First-principles data

Formula & Space group & experiment & Method & Result \\
\hline
WO2F2 & Pmc21 & - & HSE06+D3 & total magnetic moment per atom 0.00 μ_B/atom \\
copper aluminum fluoride (CuAlF₆) & R32 & - & GGA-PBE & E_f -2.38 eV/atom \\
LiBO₂ & Cc & - & DD-RSH-CAM & offset of the lowest direct gap above the band gap calculated with DD-RSH-CAM 0.19 eV \\
Fe2VSbO6 & P1 & - & r²SCAN+U & volume per atom 11.2 A^3/atom \\
intermetallic Hf₃Zr₂FeSn₃ & P6₃/mcm & - & r²SCAN & calculated density 10.05 g/cm3; energy relative to competing phases 46 meV atom⁻¹; crystal binding energy relative to isolated atoms 5.43 eV/atom; Fermi-level density of states 0.59 per eV per atom \\
LaMnSnF & P4/nmm & - & r²SCAN+rVV10 & total magnetic moment per atom 0.00 μ_B/atom \\
iron zirconium fluoride (FeZrF₆) & Immm & - & r²SCAN+U & total magnetic moment per atom 0.00 μ_B/atom \\
Mg4Pd3Bi & P4/mmm & - & GGA-PBE & E_f -0.54 eV/atom \\
TiNbVMo & F-43m & - & GGA-PBE & calculated density 7.40 g/cm3; energy relative to competing phases 53 meV atom⁻¹; crystal binding energy relative to isolated atoms 6.01 eV/atom; Fermi-level density of states 1.14 per eV per atom \\
CaGeF6 & Fm-3m & - & r²SCAN & E_f -3.29 eV/atom \\
NaBrF₂ & R-3m & - & GGA-PBE & calculated density 3.02 g/cm3; energy relative to competing phases 19 meV atom⁻¹; crystal binding energy relative to isolated atoms 2.88 eV/atom \\
intermetallic PdPt₂CuZn₂ & P4/mmm & - & r²SCAN & E_f -0.48 eV/atom \\
intermetallic Ba₂TlIn & Fm-3m & - & r²SCAN & calculated density 6.35 g/cm3; energy relative to competing phases 39 meV atom⁻¹; crystal binding energy relative to isolated atoms 2.66 eV/atom; Fermi-level density of states 0.74 per eV per atom \\
niobium vanadium fluoride (NbVF₆) & R-3 & - & r²SCAN+U & calculated smallest direct gap 0.69 eV \\
intermetallic PrCo₄Ni & P-6m2 & - & r²SCAN & calculated density 8.40 g/cm3; energy relative to competing phases 82 meV atom⁻¹; Fermi-level density of states 0.63 per eV per atom \\
yttrium beryllium boride (YBeB₃) & P4/mbm & - & r²SCAN & calculated VBM–CBM gap 0.00 eV \\
Ni₄TiGeO₈ & F-43m & - & r²SCAN+U & total magnetic moment per atom 0.00 μ_B/atom \\
sodium barium antimonide (NaBaSb) & F-43m & - & HSE & calculated VBM–CBM gap 1.84 eV \\
CoHBO₃ & P-1 & - & r²SCAN & total magnetic moment per atom 0.00 μ_B/atom \\
potassium lanthanum antimonide (K₆LaSb₃) & C2/m & - & r²SCAN+rVV10 & calculated density 3.00 g/cm3; crystal binding energy relative to isolated atoms 2.48 eV/atom \\
cesium telluride (Cs₂Te) & P4₂/mnm & - & r²SCAN & total magnetic moment per atom 0.00 μ_B/atom \\
nickel oxide (Ni₂O₃) & R-3c & Ni2O3 (phase not stated): density 4.83 g/cm³ & r²SCAN+U & calculated density 6.03 g/cm3; Fermi-level density of states 0.30 per eV per atom \\
intermetallic Hf₂Zr & Pmma & - & r²SCAN & total magnetic moment per atom 0.00 μ_B/atom \\
thallium lead oxide (Tl₂PbO₂) & Pnma & - & r²SCAN+rVV10 & calculated density 9.73 g/cm3; energy relative to competing phases 113 meV atom⁻¹; crystal binding energy relative to isolated atoms 3.51 eV/atom \\